First-principles data

According to r²SCAN shifted to the HSE06 gap, RaRhF5 (radium rhodium fluoride) (space group Immm) has a refractive index at 589 nm (along a) of 1.73, a refractive index at 589 nm (along b) of 1.75 and a refractive index at 589 nm (along c) of 1.67.

According to r²SCAN shifted to the HSE06 gap, Pd3V2S8 (space group Pbam) has a refractive index at 589 nm (along a) of 3.80, a refractive index at 589 nm (along b) of 3.91 and a refractive index at 589 nm (along c) of 4.35.

At the r²SCAN shifted to the HSE06 gap level, TeSO4 (space group Cc) shows a refractive index at 589 nm (at 15° from c) of 1.91, a refractive index at 589 nm (along b) of 2.10 and a refractive index at 589 nm (at 46° from a) of 2.10.

At the r²SCAN shifted to the HSE06 gap + spin-orbit coupling level, intermetallic CsRbSn2Bi2 (space group P3m1) shows a refractive index at 589 nm (across c) of 3.95 and a refractive index at 589 nm (along c) of 3.13.

According to r²SCAN shifted to the HSE06 gap + spin-orbit coupling, Cs2(N3)I (space group P4/mbm) has a refractive index at 589 nm (across c) of 1.88 and a refractive index at 589 nm (along c) of 1.70.

According to r²SCAN+rVV10 shifted to the HSE06 gap, C20H24N2O14Rb2 (space group P-1) has a refractive index at 589 nm (at 13° from b) of 1.55, a refractive index at 589 nm (at 52° from a) of 1.97 and a refractive index at 589 nm (at 35° from c) of 2.08.

According to r²SCAN+rVV10 shifted to the HSE06 gap, C20H12Cl2HgN2 (space group P2/c) has a refractive index at 589 nm (at 40° from c) of 1.96, a refractive index at 589 nm (at 31° from a) of 2.37 and a refractive index at 589 nm (along b) of 2.39.

According to r²SCAN+rVV10 shifted to the HSE06 gap, NaAgSrBr4 (sodium silver strontium bromide) (space group Imma) has a refractive index at 589 nm (along a) of 1.79, a refractive index at 589 nm (along b) of 1.83 and a refractive index at 589 nm (along c) of 1.80.